DFT results

With AM05, we obtain for hexagonal CuF (copper fluoride) [P63mc, hexagonal] (remark: doubtful: it includes the strain energy of another functional's geometry) an energy of formation of -0.82 eV/atom.
With PBEsol, we obtain for monoclinic ZrSnO4 (zirconium tin oxide) [P2/c, monoclinic] an energy of formation of -2.52 eV/atom.
With RPBE+D3, we obtain for monoclinic Mg2GeSiO6 [Cc, monoclinic] (remark: doubtful: it includes the strain energy of another functional's geometry) an energy of formation of -2.39 eV/atom.
With SevenNet-0 (machine-learned potential), we obtain for KHg3O2 [Pmma] (remark: doubtful: it includes the strain energy of another functional's geometry) an energy of formation of -0.21 eV/atom.
Calculations on ZnGeTe2 [R-3m] with LDA yield an energy of formation of -0.12 eV/atom.
Calculations on orthorhombic YScAlN3 (yttrium scandium aluminum nitride) [Imm2, orthorhombic] with MACE-MPA-0 (machine-learned potential) yield an energy of formation of -1.44 eV/atom.
Calculations on trigonal MnVAsSb [P3m1, trigonal] with PBEsol yield an energy of formation of -0.14 eV/atom.
With PET-OMAD-S (machine-learned potential), we obtain for tetragonal NaTi2CP [P4mm, tetragonal] an energy of formation of -0.42 eV/atom.
With PBEsol, we obtain for orthorhombic TaTi3Si4 (tantalum titanium silicide) [Pmmm, orthorhombic] an energy of formation of -0.54 eV/atom.
With PET-OMat-S (machine-learned potential), we obtain for hexagonal Ir3Ni3GeSi2 [P-6, hexagonal] an energy of formation of -0.42 eV/atom.
Calculations on tetragonal La2CdGeO6 [P4/mmm, tetragonal] with PBE yield an energy of formation of -2.12 eV/atom.
With optB88-vdW, we obtain for Mo3Ag [Pm-3n] (remark: doubtful: it includes the strain energy of another functional's geometry) an energy of formation of 0.45 eV/atom.
Calculations on K3LiGe4 [Pnma] with PBE+D3(BJ) yield an energy of formation of -0.28 eV/atom.
With rSCAN, we obtain for Ca3ZnO4 [P-6m2] (remark: doubtful: it includes the strain energy of another functional's geometry) an energy of formation of -2.64 eV/atom.
Calculations on VSi3 [Pm-3n] with r2SCAN (remark: doubtful: it includes the strain energy of another functional's geometry) yield an energy of formation of 0.10 eV/atom.
With PET-OMat-S (machine-learned potential), we obtain for Ta2Nb5C7 [C2/m] (C2/m order with 38% unlike pairs) an energy of formation of -0.56 eV/atom.
Calculations on GeBi2Sb2Te7 [P-3m1] with r2SCAN (remark: doubtful: it includes the strain energy of another functional's geometry) yield an energy of formation of -0.16 eV/atom.
With PBE, we obtain for CdSnO3 [Cm] an energy of formation of -1.20 eV/atom.
Calculations on cubic Cs-Bi compound Cs3Bi [Fm-3m, cubic] with LDA yield an energy of formation of -0.46 eV/atom.
With PET-MAD-S 1.6+D3(BJ) (machine-learned potential), we obtain for hexagonal WSeS [P-6m2, hexagonal] an energy of formation of -0.81 eV/atom.
Calculations on YGaAlN3 [Cm] (Cm order with 29% unlike pairs) with WC (remark: doubtful: it includes the strain energy of another functional's geometry) yield an energy of formation of -1.16 eV/atom.
With PBE, we obtain for monoclinic Fe-W-Sn compound FeWSn2 [P21, monoclinic] an energy of formation of 0.39 eV/atom.
Calculations on YScInN3 [C2/m] (C2/m order with 71% unlike pairs) with PBEsol yield an energy of formation of -1.22 eV/atom.
With PBEsol, we obtain for orthorhombic LaTaN2O [Fmmm, orthorhombic] an energy of formation of -2.08 eV/atom.
With MACE-MPA-0 (machine-learned potential), we obtain for SiNbCN [P4/mmm] an energy of formation of -0.04 eV/atom.
Calculations on Hf2SiN3 [C2/m] with PET-OMat-S (machine-learned potential) yield an energy of formation of -1.05 eV/atom.
Calculations on NbReS4 [P-6m2] with PET-MAD-S 1.6 (machine-learned potential) (remark: doubtful: it includes the strain energy of another functional's geometry) yield an energy of formation of -0.80 eV/atom.
Calculations on hexagonal LiCaP (lithium calcium phosphide) [P-62m, hexagonal] with AM05 yield an energy of formation of -1.01 eV/atom.
Calculations on tetragonal Cs2PbMgBr6 (cesium lead magnesium bromide) [P4/mmm, tetragonal] with PET-OMat-S (machine-learned potential) yield an energy of formation of -1.57 eV/atom.
With PBE+U, we obtain for cubic FeZnMn4O8 (iron zinc manganese oxide) [F-43m, cubic] an energy of formation of -1.89 eV/atom.
Calculations on monoclinic Pt2S2SeTe [C2/m, monoclinic] with r2SCAN+D3(BJ) yield an energy of formation of -0.43 eV/atom.
Calculations on trigonal Ni-Au-Cu-Sn compound Ni3Au2CuSn6 [P-3m1, trigonal] with PBE yield an energy of formation of -0.20 eV/atom.